[rev-vdW-DF2 on r2SCAN+rVV10 geometries] single Zn atom on freestanding 1T-PtSe2 monolayer with two Se vacancies at nearest sites on opposite faces (remark: the same calculation in r2SCAN+rVV10 missed its lab check): binding energy (at its deepest site, against the free atom, positive if bound) = 1.58 eV, energy relative to the free atom (at the transition state for passing through) = -0.91 eV, energy relative to an adatom on the pristine sheet (at its deepest site) = -1.60 eV, energy relative to an adatom on the pristine sheet (at the transition state for passing through) = -0.93 eV
[RPBE on r2SCAN+rVV10 geometries] one Re atom on free-standing monolayer graphene with a pore from four removed atoms (one C and its three nearest neighbours) edged by 6 atoms each bearing one H (remark: the same calculation in r2SCAN+rVV10 missed its lab check; a second code binds it more weakly; a lower state that displaces an atom of the sheet isn't counted): binding energy (at its deepest site, against the free atom, positive if bound) = 1.28 eV